Relaxed structures from a DFT study of a Ga vacancy near the interface of pseudomorphic Al0.25Ga0.75N on GaN(0001)

They can include metastable forms and reference structures, such as a clean host or a free molecule. Learned potentials proposed many of the starting structures, and made any amorphous part.

A periodic cell (Al20Ga139N160, charge +3), relaxed in HSE06:
319
Lattice="12.7344 0 0 0 11.0283 0 0 0 25.7721" pbc="T T T"
N 3.16 1.885 0.558
N 6.349 1.859 0.704
N 9.533 1.854 0.667
N 12.713 1.854 0.72
N 1.574 4.611 0.671
N 4.761 4.617 0.679
N 7.94 4.612 0.703
N 11.122 4.613 0.722
N 3.171 7.378 0.718
N 6.352 7.377 0.656
N 9.535 7.372 0.708
N 12.716 7.371 0.675
N 1.58 10.126 0.716
N 4.754 10.138 0.703
N 7.947 10.128 0.705
N 11.127 10.123 0.711
Ga 1.582 0.945 1.334
Ga 4.746 0.953 1.328
Ga 3.159 3.69 1.319
Ga 7.953 0.933 1.355
Ga 11.112 0.93 1.362
Ga 6.369 3.684 1.373
Ga 9.533 3.683 1.361
Ga 12.709 3.693 1.366
Ga 1.57 6.463 1.352
Ga 4.767 6.481 1.364
Ga 7.942 6.458 1.35
Ga 11.126 6.457 1.36
Ga 3.17 9.213 1.375
Ga 6.358 9.211 1.352
Ga 9.535 9.204 1.365
Ga 12.713 9.202 1.364
N 1.59 0.94 3.274
N 4.753 0.942 3.269
N 7.946 0.935 3.294
N 11.129 0.934 3.299
N 3.174 3.69 3.258
N 6.353 3.692 3.297
N 9.537 3.688 3.299
N 12.726 3.692 3.297
N 1.58 6.446 3.289
N 4.767 6.448 3.293
N 7.944 6.449 3.292
N 11.133 6.45 3.3
N 3.173 9.206 3.304
N 6.353 9.206 3.291
N 9.539 9.205 3.303
N 12.725 9.205 3.301
Ga 6.352 1.849 3.941
Ga 3.172 1.857 3.942
Ga 12.725 1.851 3.94
Ga 1.584 4.609 3.941
Ga 4.761 4.609 3.941
Ga 7.949 4.613 3.948
Ga 11.131 4.611 3.947
Ga 3.171 7.366 3.947
Ga 6.359 7.37 3.949
Ga 9.539 7.366 3.947
Ga 1.581 10.129 3.944
Ga 4.765 10.13 3.941
Ga 7.947 10.124 3.946
Ga 9.538 1.851 3.953
Ga 12.724 7.366 3.95
Ga 11.131 10.123 3.951
N 6.357 1.848 5.885
N 9.544 1.847 5.895
N 12.731 1.848 5.886
N 3.177 1.851 5.884
N 1.589 4.604 5.885
N 4.766 4.604 5.884
N 7.951 4.605 5.891
N 11.138 4.604 5.891
N 3.177 7.363 5.89
N 6.359 7.364 5.891
N 9.544 7.362 5.891
N 12.73 7.362 5.893
N 1.586 10.124 5.888
N 4.769 10.124 5.886
N 7.951 10.12 5.891
N 11.137 10.119 5.894
Ga 1.586 0.931 6.535
Ga 4.768 0.931 6.535
Ga 7.951 0.929 6.534
Ga 11.138 0.929 6.534
Ga 3.177 3.686 6.537
Ga 6.359 3.685 6.533
Ga 9.545 3.686 6.533
Ga 12.73 3.685 6.534
Ga 1.587 6.441 6.534
Ga 4.769 6.442 6.533
Ga 7.953 6.444 6.534
Ga 11.137 6.443 6.533
Ga 3.178 9.203 6.533
Ga 6.359 9.203 6.533
Ga 9.544 9.2 6.534
Ga 12.73 9.201 6.535
N 1.592 0.925 8.487
N 4.771 0.926 8.486
N 7.955 0.925 8.484
N 11.144 0.925 8.485
N 0.001 3.68 8.488
N 3.182 3.68 8.486
N 6.363 3.681 8.487
N 9.55 3.682 8.483
N 1.591 6.436 8.484
N 4.773 6.436 8.483
N 7.957 6.439 8.483
N 11.142 6.438 8.483
N 0.001 9.196 8.486
N 3.182 9.197 8.488
N 6.363 9.197 8.484
N 9.549 9.196 8.486
Ga 0.001 1.841 9.125
Ga 3.182 1.843 9.125
Ga 6.364 1.841 9.123
Ga 9.55 1.844 9.115
Ga 1.593 4.599 9.125
Ga 4.771 4.6 9.124
Ga 7.959 4.601 9.117
Ga 11.141 4.601 9.119
Ga -0.001 7.357 9.117
Ga 3.182 7.356 9.118
Ga 6.366 7.357 9.115
Ga 9.55 7.356 9.119
Ga 1.589 10.117 9.125
Ga 4.774 10.117 9.124
Ga 7.957 10.115 9.118
Ga 11.143 10.114 9.119
N 0.007 1.834 11.087
N 3.186 1.838 11.085
N 6.367 1.834 11.084
N 9.556 1.839 11.071
N 1.601 4.595 11.086
N 4.773 4.596 11.085
N 7.966 4.597 11.074
N 11.145 4.597 11.077
N 9.556 7.349 11.077
N 0.004 7.352 11.073
N 3.186 7.351 11.075
N 6.37 7.352 11.069
N 1.592 10.115 11.088
N 4.78 10.114 11.085
N 7.961 10.11 11.075
N 11.149 10.11 11.078
Ga 1.6 0.922 11.724
Ga 4.774 0.922 11.721
Ga 7.967 0.919 11.702
Ga 11.143 0.918 11.706
Ga 0.002 3.678 11.697
Ga 3.187 3.671 11.722
Ga 6.374 3.678 11.691
Ga 9.556 3.675 11.706
Ga 1.593 6.436 11.707
Ga 4.78 6.438 11.704
Ga 7.962 6.435 11.704
Ga 11.149 6.434 11.71
Ga 0.001 9.185 11.708
Ga 3.186 9.187 11.696
Ga 6.373 9.187 11.703
Ga 9.555 9.189 11.695
N 6.38 3.675 13.644
N 9.559 9.185 13.649
N 1.634 0.935 13.712
N 4.747 0.934 13.706
N 8.001 0.931 13.668
N 11.12 0.929 13.675
N 3.191 3.631 13.707
N 9.562 3.638 13.674
N 0.005 3.674 13.653
N 1.569 6.446 13.676
N 7.939 6.447 13.67
N 11.182 6.445 13.68
N 4.812 6.452 13.671
N 0.005 9.146 13.678
N 3.189 9.179 13.653
N 6.378 9.151 13.67
Al 3.192 1.835 14.306
Ga 6.389 1.841 14.26
Al 9.56 1.835 14.26
Ga 12.73 1.842 14.272
Ga 1.589 4.596 14.272
Ga 4.798 4.6 14.263
Ga 7.972 4.594 14.273
Ga 11.151 4.591 14.284
Al 0.008 7.342 14.273
Ga 3.189 7.342 14.283
Al 6.38 7.347 14.261
Ga 9.559 7.349 14.277
Ga 1.597 10.089 14.27
Ga 4.784 10.088 14.264
Ga 7.971 10.103 14.272
Ga 11.147 10.101 14.277
N 9.564 1.833 16.165
N 6.398 1.871 16.229
N 12.728 1.874 16.25
N 1.563 4.578 16.245
N 4.836 4.587 16.227
N 7.948 4.572 16.237
N 0.016 7.333 16.185
N 6.386 7.343 16.163
N 9.565 7.378 16.244
N 1.626 10.062 16.246
N 4.759 10.059 16.237
N 8.003 10.085 16.24
N 11.125 10.08 16.248
N 3.196 1.83 16.298
N 11.191 4.568 16.257
N 3.187 7.369 16.256
Ga 1.54 0.873 16.776
Ga 4.856 0.871 16.767
Ga 7.992 0.912 16.824
Ga 11.13 0.909 16.828
Al 0.013 3.675 16.848
Al 6.39 3.677 16.824
Ga 9.563 3.663 16.831
Ga 3.208 3.751 16.785
Ga 4.804 6.442 16.84
Ga 7.968 6.427 16.833
Ga 11.155 6.427 16.839
Al 3.193 9.167 16.83
Ga 6.394 9.161 16.828
Al 9.561 9.177 16.829
Ga 12.732 9.156 16.838
Ga 1.593 6.424 16.861
N 6.39 3.666 18.713
N 3.191 9.174 18.739
N 9.561 9.178 18.731
N 1.618 0.915 18.803
N 4.783 0.911 18.785
N 8.008 0.93 18.793
N 11.122 0.92 18.801
Al 3.206 1.83 18.772
N 3.224 3.649 18.785
N 9.573 3.631 18.799
N 0.041 3.668 18.774
N 7.94 6.443 18.8
N 11.19 6.441 18.809
N 4.822 6.453 18.792
N 0.016 9.123 18.814
N 6.382 9.148 18.797
N 1.583 6.39 18.864
Al 9.562 1.834 19.379
Ga 12.726 1.833 19.376
Ga 6.398 1.856 19.36
Ga 1.652 4.524 19.435
Ga 7.968 4.586 19.394
Ga 11.159 4.588 19.39
Al 0.017 7.315 19.408
Ga 3.208 7.335 19.404
Al 6.382 7.343 19.392
Ga 9.56 7.348 19.395
Ga 1.608 10.077 19.375
Ga 4.785 10.081 19.365
Ga 7.98 10.1 19.384
Ga 11.143 10.083 19.386
Ga 4.83 4.595 19.459
N 9.559 1.847 21.279
N 6.392 1.892 21.336
N 4.923 4.64 21.329
N 0.033 7.293 21.309
N 6.387 7.38 21.287
N 4.737 10.102 21.344
N 12.698 1.863 21.355
N 7.966 4.572 21.36
N 11.194 4.576 21.358
N 3.193 7.392 21.376
N 9.563 7.385 21.362
N 1.628 10.082 21.352
N 8.003 10.106 21.356
N 11.119 10.069 21.359
N 1.667 4.43 21.576
Al 6.355 3.725 21.931
Ga 4.806 6.401 21.924
Ga 7.955 6.432 21.949
Ga 5.079 0.78 22.043
Ga 8.012 0.928 21.958
Ga 11.071 0.888 21.969
Al 12.64 3.628 22.021
Ga 9.553 3.674 21.96
Ga 11.143 6.428 21.977
Ga 1.634 6.459 22.029
Ga 12.706 9.118 21.968
Al 3.191 9.185 21.979
Ga 6.41 9.159 21.956
Al 9.548 9.177 21.964
Ga 1.283 0.752 22.068
N 2.495 3.492 22.203
N 2.688 3.542 23.449
N 6.367 3.686 23.847
N 1.563 0.908 23.916
N 11.079 0.941 23.918
N 4.717 0.976 23.879
N 7.97 0.962 23.913
N 9.532 3.639 23.917
N 12.644 3.675 23.886
N 4.807 6.512 23.91
N 7.909 6.471 23.916
N 11.159 6.463 23.93
N 3.171 9.208 23.863
N 6.354 9.199 23.91
N 9.533 9.205 23.856
N 12.71 9.161 23.917
N 1.536 6.512 23.953
Al 3.124 1.789 24.45
Ga 7.986 4.62 24.534
Ga 1.421 4.692 24.536
Al 6.385 7.415 24.538
Ga 9.534 7.378 24.538
Ga 7.961 10.132 24.538
Ga 11.111 10.113 24.545
Ga 6.375 1.878 24.556
Al 9.528 1.851 24.552
Ga 12.663 1.856 24.578
Ga 11.082 4.618 24.562
Ga 5.057 4.791 24.599
Ga 3.179 7.383 24.561
Al 12.691 7.383 24.565
Ga 1.571 10.065 24.568
Ga 4.752 10.101 24.553

A periodic cell (Al20Ga139N160, charge +3), relaxed in HSE06:
319
Lattice="12.7344 0 0 0 11.0283 0 0 0 25.7721" pbc="T T T"
N 3.16 1.885 0.558
N 6.349 1.858 0.704
N 9.534 1.854 0.666
N 12.713 1.854 0.72
N 1.574 4.611 0.67
N 4.761 4.616 0.679
N 7.94 4.612 0.703
N 11.123 4.613 0.722
N 3.171 7.378 0.718
N 6.352 7.377 0.656
N 9.535 7.371 0.708
N 12.716 7.371 0.675
N 1.58 10.125 0.716
N 4.755 10.137 0.703
N 7.947 10.127 0.705
N 11.127 10.123 0.711
Ga 1.582 0.945 1.334
Ga 4.746 0.953 1.328
Ga 3.159 3.69 1.319
Ga 7.942 6.457 1.35
Ga 7.953 0.933 1.355
Ga 11.112 0.929 1.362
Ga 6.369 3.684 1.373
Ga 9.533 3.683 1.361
Ga 12.709 3.693 1.366
Ga 1.57 6.462 1.351
Ga 4.767 6.481 1.364
Ga 11.126 6.457 1.36
Ga 3.17 9.213 1.375
Ga 6.358 9.21 1.352
Ga 9.535 9.204 1.365
Ga 12.713 9.202 1.364
N 1.59 0.94 3.274
N 4.753 0.942 3.269
N 7.946 0.935 3.293
N 11.129 0.934 3.299
N 3.174 3.689 3.258
N 6.353 3.692 3.297
N 9.537 3.687 3.299
N 12.726 3.692 3.297
N 1.58 6.446 3.288
N 4.767 6.447 3.293
N 7.944 6.449 3.292
N 11.133 6.449 3.3
N 3.174 9.206 3.304
N 6.353 9.206 3.291
N 9.539 9.205 3.303
N 12.725 9.204 3.3
Ga 6.352 1.849 3.941
Ga 3.172 1.857 3.942
Ga 12.726 1.851 3.94
Ga 1.584 4.609 3.94
Ga 4.761 4.609 3.941
Ga 7.95 4.613 3.948
Ga 11.131 4.61 3.946
Ga 3.171 7.366 3.947
Ga 6.359 7.369 3.949
Ga 9.539 7.366 3.947
Ga 1.581 10.129 3.944
Ga 4.765 10.13 3.941
Ga 7.948 10.124 3.946
Ga 9.538 1.851 3.953
Ga 12.724 7.366 3.95
Ga 11.131 10.122 3.95
N 6.358 1.848 5.885
N 9.544 1.847 5.894
N 12.731 1.847 5.886
N 3.177 1.851 5.884
N 1.589 4.604 5.884
N 4.766 4.604 5.884
N 7.951 4.605 5.891
N 11.138 4.604 5.891
N 3.177 7.363 5.89
N 6.359 7.363 5.891
N 9.544 7.361 5.891
N 12.731 7.362 5.893
N 1.586 10.123 5.888
N 4.769 10.124 5.886
N 7.952 10.12 5.89
N 11.137 10.119 5.894
Ga 1.587 0.93 6.535
Ga 4.768 0.93 6.534
Ga 7.951 0.929 6.533
Ga 11.139 0.929 6.534
Ga 3.178 3.686 6.536
Ga 6.359 3.685 6.533
Ga 9.545 3.686 6.533
Ga 12.73 3.685 6.533
Ga 1.587 6.441 6.534
Ga 4.769 6.442 6.533
Ga 7.953 6.443 6.534
Ga 11.137 6.442 6.533
Ga 3.178 9.203 6.533
Ga 6.359 9.202 6.533
Ga 9.545 9.199 6.534
Ga 12.73 9.201 6.534
N 1.592 0.925 8.486
N 4.771 0.925 8.485
N 7.955 0.925 8.484
N 11.144 0.925 8.485
N 0.001 3.68 8.487
N 3.182 3.68 8.486
N 6.364 3.681 8.486
N 9.55 3.682 8.482
N 1.591 6.436 8.484
N 4.773 6.436 8.483
N 7.958 6.439 8.482
N 11.142 6.438 8.482
N 0.001 9.196 8.486
N 3.182 9.197 8.487
N 6.363 9.197 8.483
N 9.55 9.196 8.486
Ga 0.001 1.841 9.124
Ga 3.182 1.843 9.125
Ga 6.364 1.841 9.122
Ga 9.55 1.843 9.115
Ga 1.593 4.599 9.125
Ga 4.772 4.6 9.123
Ga 7.96 4.601 9.117
Ga 11.141 4.601 9.118
Ga -0.001 7.356 9.117
Ga 3.182 7.356 9.117
Ga 6.366 7.357 9.114
Ga 9.551 7.355 9.119
Ga 1.59 10.117 9.125
Ga 4.775 10.117 9.123
Ga 7.957 10.114 9.117
Ga 11.143 10.114 9.119
N 0.008 1.834 11.087
N 3.186 1.838 11.085
N 6.367 1.833 11.084
N 9.556 1.839 11.07
N 1.601 4.595 11.086
N 4.773 4.595 11.084
N 7.967 4.597 11.074
N 11.145 4.597 11.077
N 9.556 7.349 11.076
N 0.004 7.352 11.072
N 3.186 7.35 11.075
N 6.371 7.352 11.069
N 1.593 10.115 11.088
N 4.78 10.114 11.085
N 7.962 10.11 11.075
N 11.149 10.11 11.077
Ga 1.6 0.922 11.724
Ga 4.774 0.922 11.72
Ga 7.967 0.918 11.702
Ga 11.144 0.918 11.706
Ga 0.002 3.677 11.696
Ga 3.187 3.671 11.722
Ga 6.374 3.678 11.691
Ga 9.556 3.675 11.706
Ga 1.593 6.436 11.707
Ga 4.781 6.438 11.704
Ga 7.962 6.435 11.704
Ga 11.149 6.434 11.71
Ga 0.001 9.185 11.708
Ga 3.187 9.187 11.696
Ga 6.374 9.187 11.702
Ga 9.555 9.188 11.694
N 6.381 3.675 13.644
N 9.56 9.185 13.649
N 1.634 0.934 13.712
N 4.747 0.934 13.706
N 8.001 0.93 13.668
N 11.121 0.929 13.675
N 3.192 3.631 13.707
N 9.563 3.638 13.674
N 0.006 3.673 13.653
N 1.569 6.446 13.675
N 7.939 6.447 13.669
N 11.182 6.445 13.679
N 4.812 6.452 13.671
N 0.005 9.145 13.678
N 3.189 9.179 13.653
N 6.379 9.151 13.669
Al 3.193 1.834 14.306
Ga 6.39 1.841 14.26
Al 9.56 1.835 14.26
Ga 12.73 1.842 14.272
Ga 1.589 4.596 14.272
Ga 4.798 4.599 14.263
Ga 7.972 4.594 14.273
Ga 11.151 4.591 14.284
Al 0.008 7.342 14.273
Ga 3.189 7.342 14.283
Al 6.38 7.347 14.26
Ga 9.559 7.348 14.277
Ga 1.598 10.089 14.27
Ga 4.785 10.088 14.264
Ga 7.971 10.103 14.272
Ga 11.148 10.1 14.277
N 9.565 1.833 16.165
N 6.399 1.871 16.229
N 12.728 1.874 16.25
N 1.563 4.578 16.245
N 4.837 4.587 16.227
N 7.948 4.572 16.237
N 0.016 7.333 16.185
N 6.386 7.343 16.162
N 9.565 7.378 16.244
N 1.626 10.062 16.245
N 4.759 10.059 16.237
N 8.003 10.085 16.24
N 11.125 10.08 16.248
N 3.196 1.83 16.299
N 11.191 4.567 16.257
N 3.187 7.369 16.256
Ga 1.54 0.873 16.776
Ga 4.857 0.871 16.766
Ga 7.992 0.912 16.824
Ga 11.131 0.908 16.828
Al 0.013 3.675 16.848
Al 6.391 3.677 16.824
Ga 9.563 3.663 16.831
Ga 3.209 3.751 16.785
Ga 4.805 6.442 16.839
Ga 7.968 6.427 16.833
Ga 11.155 6.427 16.839
Al 3.194 9.167 16.83
Ga 6.395 9.161 16.827
Al 9.561 9.177 16.829
Ga 12.732 9.155 16.838
Ga 1.594 6.424 16.861
N 6.39 3.666 18.713
N 3.192 9.174 18.739
N 9.562 9.178 18.731
N 1.618 0.915 18.802
N 4.783 0.911 18.784
N 8.008 0.929 18.793
N 11.122 0.919 18.801
Al 3.206 1.83 18.77
N 3.224 3.649 18.785
N 9.573 3.631 18.799
N 0.041 3.668 18.774
N 7.941 6.443 18.799
N 11.19 6.441 18.809
N 4.822 6.453 18.792
N 0.016 9.123 18.814
N 6.382 9.148 18.797
N 1.584 6.39 18.864
Al 9.563 1.834 19.379
Ga 12.727 1.832 19.376
Ga 6.398 1.855 19.36
Ga 1.652 4.524 19.435
Ga 7.968 4.586 19.393
Ga 11.159 4.588 19.39
Al 0.017 7.315 19.408
Ga 3.209 7.335 19.404
Al 6.382 7.343 19.392
Ga 9.56 7.348 19.395
Ga 1.608 10.077 19.375
Ga 4.785 10.081 19.365
Ga 7.981 10.1 19.384
Ga 11.144 10.083 19.386
Ga 4.83 4.595 19.459
N 9.559 1.847 21.278
N 6.392 1.892 21.336
N 4.923 4.64 21.328
N 0.033 7.293 21.309
N 6.387 7.38 21.287
N 4.738 10.102 21.344
N 12.698 1.863 21.355
N 7.967 4.572 21.359
N 11.194 4.576 21.358
N 3.193 7.393 21.376
N 9.563 7.385 21.362
N 1.628 10.083 21.352
N 8.003 10.106 21.356
N 11.119 10.069 21.358
N 1.666 4.43 21.577
Al 6.355 3.725 21.931
Ga 4.807 6.401 21.924
Ga 7.955 6.432 21.949
Ga 5.079 0.78 22.043
Ga 8.012 0.928 21.958
Ga 11.071 0.888 21.969
Al 12.639 3.628 22.021
Ga 9.553 3.674 21.96
Ga 11.143 6.428 21.977
Ga 1.634 6.459 22.029
Ga 12.706 9.119 21.968
Al 3.192 9.185 21.979
Ga 6.41 9.159 21.956
Al 9.548 9.177 21.964
Ga 1.283 0.752 22.068
N 2.495 3.491 22.203
N 2.687 3.541 23.449
N 6.367 3.686 23.847
N 1.564 0.908 23.916
N 11.079 0.941 23.918
N 4.717 0.975 23.879
N 7.97 0.962 23.912
N 9.532 3.639 23.917
N 12.644 3.675 23.886
N 4.807 6.511 23.91
N 7.909 6.47 23.916
N 11.159 6.463 23.93
N 3.171 9.208 23.863
N 6.354 9.198 23.91
N 9.533 9.205 23.856
N 12.71 9.161 23.917
N 1.536 6.513 23.953
Al 3.125 1.788 24.451
Ga 7.986 4.619 24.534
Ga 1.421 4.693 24.536
Al 6.385 7.415 24.538
Ga 9.534 7.378 24.538
Ga 7.961 10.132 24.538
Ga 11.111 10.112 24.545
Ga 6.376 1.878 24.556
Al 9.528 1.851 24.552
Ga 12.663 1.856 24.579
Ga 11.082 4.618 24.562
Ga 5.057 4.791 24.6
Ga 3.179 7.383 24.561
Al 12.691 7.383 24.565
Ga 1.571 10.065 24.568
Ga 4.752 10.101 24.553

A periodic cell (Al20Ga139N160, charge +2, net moment 1 μB), relaxed in HSE06:
319
Lattice="12.7344 0 0 0 11.0283 0 0 0 25.7721" pbc="T T T"
N 3.15 1.872 0.589
N 4.713 4.592 0.601
N 9.523 1.848 0.668
N 12.702 1.849 0.731
N 6.338 1.851 0.698
N 1.553 4.607 0.7
N 7.92 4.606 0.698
N 11.107 4.608 0.727
N 3.158 7.373 0.712
N 6.338 7.365 0.652
N 9.523 7.366 0.709
N 12.704 7.369 0.678
N 1.571 10.121 0.722
N 4.746 10.13 0.706
N 7.936 10.121 0.707
N 11.117 10.119 0.714
Ga 1.576 0.941 1.337
Ga 4.735 0.947 1.323
Ga 7.936 0.931 1.345
Ga 3.15 3.688 1.323
Ga 6.318 3.698 1.318
Ga 9.51 3.682 1.349
Ga 4.752 6.434 1.309
Ga 7.926 6.448 1.336
Ga 1.56 6.456 1.346
Ga 6.344 9.195 1.34
Ga 11.102 0.927 1.359
Ga 12.695 3.691 1.369
Ga 11.116 6.452 1.354
Ga 3.163 9.202 1.367
Ga 9.524 9.199 1.359
Ga 12.706 9.198 1.359
N 1.578 0.934 3.282
N 4.745 0.935 3.271
N 7.935 0.931 3.29
N 11.118 0.929 3.301
N 3.161 3.684 3.269
N 6.334 3.69 3.269
N 9.524 3.683 3.295
N 12.712 3.687 3.305
N 1.57 6.443 3.291
N 4.756 6.434 3.265
N 7.935 6.444 3.285
N 11.123 6.446 3.3
N 3.165 9.2 3.303
N 6.344 9.198 3.287
N 9.529 9.201 3.302
N 12.715 9.2 3.302
Ga 9.526 1.848 3.944
Ga 12.715 1.846 3.938
Ga 3.163 1.852 3.937
Ga 6.341 1.852 3.922
Ga 1.573 4.605 3.935
Ga 4.751 4.604 3.928
Ga 7.93 4.605 3.926
Ga 11.116 4.606 3.94
Ga 3.168 7.356 3.93
Ga 6.343 7.358 3.928
Ga 9.527 7.361 3.938
Ga 12.715 7.362 3.945
Ga 1.574 10.122 3.939
Ga 4.758 10.124 3.932
Ga 7.936 10.119 3.936
Ga 11.121 10.118 3.945
N 3.17 1.847 5.885
N 6.351 1.847 5.876
N 9.537 1.844 5.891
N 12.723 1.843 5.888
N 1.581 4.601 5.885
N 4.759 4.601 5.879
N 7.941 4.601 5.88
N 11.129 4.601 5.89
N 3.173 7.358 5.882
N 6.351 7.358 5.88
N 9.536 7.358 5.888
N 12.723 7.359 5.893
N 1.58 10.119 5.888
N 4.763 10.12 5.883
N 7.944 10.116 5.886
N 11.13 10.116 5.893
Ga 1.58 0.926 6.53
Ga 4.763 0.928 6.526
Ga 7.942 0.926 6.524
Ga 11.131 0.926 6.529
Ga 3.171 3.683 6.528
Ga 6.352 3.682 6.524
Ga 9.535 3.684 6.524
Ga 12.722 3.682 6.528
Ga 1.582 6.439 6.526
Ga 4.763 6.438 6.524
Ga 7.944 6.439 6.521
Ga 11.129 6.44 6.527
Ga 3.173 9.197 6.525
Ga 6.353 9.197 6.523
Ga 9.537 9.196 6.527
Ga 12.724 9.198 6.53
N 1.588 0.923 8.485
N 4.769 0.924 8.481
N 7.952 0.924 8.479
N 11.14 0.923 8.483
N 3.179 3.679 8.483
N 6.36 3.679 8.482
N 9.545 3.681 8.478
N 12.731 3.679 8.486
N 1.588 6.435 8.481
N 4.77 6.435 8.478
N 7.954 6.437 8.476
N 11.138 6.437 8.48
N 3.179 9.195 8.483
N 6.36 9.194 8.478
N 9.546 9.194 8.483
N 12.732 9.195 8.484
Ga 3.18 1.841 9.119
Ga 6.361 1.84 9.117
Ga 9.546 1.842 9.111
Ga 12.732 1.84 9.121
Ga 1.59 4.598 9.12
Ga 4.769 4.599 9.118
Ga 7.956 4.6 9.112
Ga 11.137 4.6 9.114
Ga 3.18 7.354 9.113
Ga 6.363 7.355 9.109
Ga 9.547 7.354 9.114
Ga 12.73 7.355 9.113
Ga 1.587 10.114 9.121
Ga 4.772 10.114 9.117
Ga 7.954 10.113 9.112
Ga 11.14 10.113 9.116
N 0.007 1.835 11.084
N 3.187 1.839 11.081
N 6.368 1.834 11.08
N 9.556 1.839 11.068
N 1.601 4.595 11.082
N 4.774 4.596 11.08
N 7.967 4.597 11.071
N 11.145 4.598 11.075
N 9.557 7.349 11.074
N 0.004 7.352 11.07
N 3.186 7.35 11.073
N 6.371 7.352 11.066
N 1.593 10.114 11.085
N 4.78 10.114 11.081
N 7.962 10.11 11.071
N 11.149 10.11 11.076
Ga 1.6 0.922 11.722
Ga 4.775 0.922 11.717
Ga 7.968 0.919 11.7
Ga 11.145 0.919 11.706
Ga 0.003 3.678 11.696
Ga 3.188 3.672 11.718
Ga 6.375 3.678 11.689
Ga 9.557 3.675 11.705
Ga 1.594 6.436 11.706
Ga 4.781 6.438 11.703
Ga 7.963 6.435 11.703
Ga 11.15 6.434 11.71
Ga 0.002 9.185 11.708
Ga 3.187 9.188 11.695
Ga 6.374 9.187 11.7
Ga 9.556 9.189 11.694
N 6.385 3.677 13.642
N 9.564 9.186 13.648
N 1.637 0.937 13.707
N 4.751 0.936 13.699
N 8.006 0.933 13.666
N 11.126 0.931 13.675
N 3.195 3.634 13.7
N 9.568 3.64 13.673
N 0.011 3.675 13.652
N 1.572 6.448 13.674
N 7.944 6.449 13.668
N 11.187 6.446 13.679
N 4.816 6.454 13.67
N 0.009 9.147 13.678
N 3.193 9.182 13.651
N 6.382 9.153 13.667
Ga 0.001 1.845 14.277
Al 3.197 1.838 14.303
Ga 6.393 1.842 14.262
Al 9.565 1.837 14.263
Ga 1.595 4.598 14.276
Ga 4.801 4.601 14.266
Ga 7.978 4.595 14.275
Ga 11.158 4.593 14.289
Al 0.013 7.344 14.278
Ga 3.192 7.345 14.286
Al 6.384 7.349 14.261
Ga 9.565 7.35 14.281
Ga 1.602 10.093 14.274
Ga 4.788 10.091 14.266
Ga 7.976 10.105 14.274
Ga 11.153 10.102 14.281
N 9.573 1.837 16.165
N 6.404 1.873 16.227
N 1.573 4.581 16.245
N 4.842 4.589 16.227
N 7.958 4.575 16.236
N 0.025 7.336 16.188
N 6.393 7.347 16.16
N 9.574 7.38 16.245
N 1.633 10.07 16.246
N 4.765 10.065 16.235
N 8.011 10.087 16.239
N 11.134 10.084 16.249
N 3.203 1.836 16.28
N 0.003 1.879 16.253
N 11.203 4.57 16.26
N 3.192 7.374 16.255
Ga 1.554 0.883 16.786
Ga 4.856 0.879 16.772
Ga 8 0.916 16.829
Ga 11.14 0.913 16.837
Ga 3.215 3.749 16.796
Al 6.399 3.68 16.826
Ga 9.574 3.667 16.84
Ga 4.811 6.447 16.842
Ga 7.976 6.43 16.838
Ga 11.166 6.43 16.85
Ga 0.008 9.159 16.848
Al 3.2 9.173 16.836
Ga 6.4 9.166 16.831
Al 9.569 9.18 16.835
Al 0.027 3.681 16.863
Ga 1.602 6.424 16.874
N 6.404 3.668 18.71
N 3.199 9.184 18.739
N 9.572 9.182 18.734
N 1.629 0.925 18.806
N 4.791 0.917 18.784
N 8.019 0.933 18.793
N 11.133 0.924 18.804
Al 3.217 1.838 18.815
N 9.59 3.635 18.802
N 0.063 3.676 18.786
N 3.238 3.654 18.793
N 7.95 6.447 18.799
N 11.203 6.444 18.815
N 4.831 6.463 18.787
N 0.028 9.128 18.821
N 6.391 9.155 18.795
N 1.595 6.39 18.869
Ga 0.001 1.842 19.394
Al 9.573 1.839 19.389
Ga 6.408 1.859 19.367
Ga 7.981 4.588 19.402
Ga 11.178 4.59 19.412
Al 0.032 7.318 19.424
Ga 3.216 7.343 19.414
Al 6.391 7.348 19.396
Ga 9.571 7.35 19.404
Ga 1.618 10.087 19.392
Ga 4.793 10.085 19.376
Ga 7.99 10.103 19.393
Ga 11.154 10.087 19.399
Ga 1.676 4.527 19.491
Ga 4.847 4.605 19.462
N 9.568 1.848 21.284
N 6.396 1.891 21.332
N 4.965 4.668 21.318
N 0.054 7.3 21.32
N 6.401 7.392 21.282
N 4.745 10.115 21.348
N 12.705 1.871 21.36
N 7.987 4.572 21.359
N 11.222 4.574 21.373
N 3.2 7.412 21.372
N 9.575 7.385 21.365
N 1.641 10.118 21.363
N 8.011 10.108 21.359
N 11.129 10.072 21.365
N 1.704 4.428 21.627
Al 6.371 3.726 21.937
Ga 4.813 6.422 21.93
Ga 8.018 0.931 21.965
Ga 11.088 0.896 21.977
Al 12.703 3.64 22.041
Ga 9.574 3.678 21.975
Ga 1.661 6.433 22.04
Ga 7.961 6.433 21.953
Ga 11.161 6.43 21.986
Ga 12.726 9.131 21.979
Al 3.195 9.198 21.985
Ga 6.415 9.165 21.968
Al 9.557 9.178 21.97
Ga 1.329 0.812 22.084
Ga 5.072 0.796 22.059
N 2.583 3.472 22.268
N 2.93 3.661 23.64
N 6.333 3.683 23.836
N 1.57 0.929 23.938
N 11.077 0.942 23.925
N 4.701 0.975 23.891
N 7.964 0.954 23.915
N 9.515 3.643 23.927
N 12.657 3.676 23.905
N 4.783 6.489 23.898
N 7.902 6.467 23.912
N 11.155 6.462 23.936
N 3.164 9.211 23.866
N 6.344 9.179 23.917
N 9.53 9.201 23.86
N 12.714 9.163 23.926
N 1.53 6.495 23.964
Ga 4.742 4.63 24.393
Al 3.119 1.859 24.47
Ga 6.363 1.886 24.545
Ga 7.921 4.612 24.524
Ga 3.174 7.375 24.547
Al 6.349 7.366 24.53
Ga 9.523 7.368 24.535
Ga 7.948 10.12 24.538
Ga 11.11 10.111 24.545
Al 9.52 1.852 24.551
Ga 12.666 1.861 24.585
Ga 11.082 4.612 24.562
Ga 1.468 4.652 24.551
Al 12.696 7.374 24.564
Ga 1.574 10.081 24.569
Ga 4.745 10.104 24.552
